First-principles data

monoclinic AlGa3In2N6 (#8), neutral aluminum antisite on the gallium site (Al_Ga) (site 2 of 3), 36-atom cell / HSE06@PBE / computed largest energy gap near the Fermi level: 2.142 eV / computed HOMO-LUMO gap: 2.142 eV
monoclinic MoW3S6Se2 (#8) / PBE+D3(BJ) / lattice constant a: 12.37 Å / unit cell dimension b: 3.187 Å / unit cell dimension c: 11.03 Å / mass per unit volume: 7.699 g/cc / mean NN distance: 2.424 Å / angle β between the conventional lattice vectors a and c: 98.41 °
bridgmanite (MgSiO3) (Pnma), (100) surface, 4.9 Å film / GGA-PBEsol / E_vac − E_CBM: 2.66 eV
molybdite (molybdic oxide), two-dimensional crystal, 2 layers / rev-vdW-DF2 / energy of cleavage: 0.28 J/m²
cubic spinel germanium(IV) nitride, nitrogen-site sulfur (S_N), 1 in 16 / PBE+D3(BJ) / computed largest energy gap near the Fermi level: 0.622 eV / computed HOMO-LUMO gap: 0.000 eV
trigonal SnGe6C (#156), neutral missing germanium atom (V_Ge) (site 4 of 6), 32-atom cell / GGA-PBEsol / N(E) within ~0.4 eV of E_F: 0.235 states/eV per atom
rhombohedral Al2InYO6 (#155) / GGA-PBEsol / hole conductivity effective mass (directional harmonic mean): 0.743 m0 / highest Γ-point phonon frequency of the simulation cell: 741.9 cm-1
cinnabar (mercuric sulfide) (#154) / GGA-PBEsol (remark: doubtful) / formation energy per atom: -0.21 eV/atom [experiment: formation enthalpy -58.2 kJ/mol (298 K, red form)]
InGaAl2O6 (R3), neutral In-on-Ga antisite, 40-atom cell / HSE06@PBE / computed largest energy gap near the Fermi level: 4.675 eV / computed HOMO-LUMO gap: 4.675 eV
monoclinic Pt2GeSi (010) surface (#11), 5.5 Å film / revPBE / N(E) within ~0.2 eV of E_F: 0.447 states/eV per atom
orthorhombic magnesium silicon nitride (010) surface, 6.5 Å film / LDA (remark: doubtful: it includes the strain energy of another functional's geometry) / surface energy γ: 2.32 J/m²
bcc Fe (Im-3m), (111) surface, 5.6 Å film / WC / N(E) within ~0.2 eV of E_F: 1.498 states/eV per atom / spin polarization P close to the Fermi level: 10.10 % / highest spin moment of any atom: 2.621 Bohr magnetons